ScFeP (Pnma) by r2SCAN => maximum spin polarization of the current over all directions 0.0 %, largest altermagnetic band splitting 0.00 eV, mean altermagnetic spin-splitting energy ⟨ΔE⟩ 0.000 eV, stabilization energy of the best altermagnetic state over the best non-altermagnetic state -48.0 meV per magnetic atom
VCsTe2 (P4222) by r2SCAN+rVV10 => maximum spin polarization of the current over all directions 0.0 %, largest altermagnetic band splitting 0.00 eV, mean altermagnetic spin-splitting energy ⟨ΔE⟩ 0.000 eV, stabilization energy of the best altermagnetic state over the best non-altermagnetic state -13.3 meV per magnetic atom
MnLiAs (P4/nmm) by r2SCAN => maximum spin polarization of the current over all directions 0.0 %, largest altermagnetic band splitting 0.00 eV, mean altermagnetic spin-splitting energy ⟨ΔE⟩ 0.000 eV
OsRh2LiO6 (Pmn21) by r2SCAN => maximum spin polarization of the current over all directions 0.0 %, largest altermagnetic band splitting 0.00 eV, mean altermagnetic spin-splitting energy ⟨ΔE⟩ 0.000 eV, stabilization energy of the best altermagnetic state over the best non-altermagnetic state -11.5 meV per magnetic atom
Mn2HF3 (P21) by r2SCAN+U => maximum spin polarization of the current over all directions 0.0 %, largest altermagnetic band splitting 0.00 eV, mean altermagnetic spin-splitting energy ⟨ΔE⟩ 0.000 eV, stabilization energy of the best altermagnetic state over the best non-altermagnetic state 0.0 meV per magnetic atom
NbGdH8 (C2/c) by r2SCAN => maximum spin polarization of the current over all directions 0.0 %, largest altermagnetic band splitting 0.00 eV, mean altermagnetic spin-splitting energy ⟨ΔE⟩ 0.000 eV, stabilization energy of the best altermagnetic state over the best non-altermagnetic state -0.9 meV per magnetic atom
Li3CrO4 (Pmn21) by r2SCAN => maximum spin polarization of the current over all directions 0.0 %, largest altermagnetic band splitting 0.00 eV, mean altermagnetic spin-splitting energy ⟨ΔE⟩ 0.000 eV, stabilization energy of the best altermagnetic state over the best non-altermagnetic state -11.5 meV per magnetic atom
ReCl4 (Cmce) by r2SCAN+rVV10 => maximum spin polarization of the current over all directions 0.0 %, largest altermagnetic band splitting 0.00 eV, mean altermagnetic spin-splitting energy ⟨ΔE⟩ 0.000 eV, stabilization energy of the best altermagnetic state over the best non-altermagnetic state -1.6 meV per magnetic atom